Simulation summary

Task: estimate the r2SCAN meta-GGA result for the oxygen vacancy with an added nitrogen atom near the interface of amorphous SiO2 deposited on β-Ga2O3(-201) (1.0 Å from interface 1 on the β-Ga2O3 side) (remark: one site in one model; the passivant doesn't stay bonded at the defect; includes a wider rearrangement of the stack; the same calculation in HSE06 missed its lab check).
Answer: (+5/+4) CTL referenced to the VBM of β-Ga2O3 0.51 eV and (+4/-1) CTL referenced to the VBM of β-Ga2O3 0.96 eV

Task: estimate the r2SCAN meta-GGA result for an O vacancy near the amorphous Al2O3/β-Ga2O3(-201) interface (1.1 Å from interface 1 in a-Al2O3, coordinated by 3 Al) (remark: one site in one model; a metastable level in HSE06; the same calculation in HSE06 missed its lab check).
Answer: (+1/0) CTL referenced to the VBM of β-Ga2O3 2.52 eV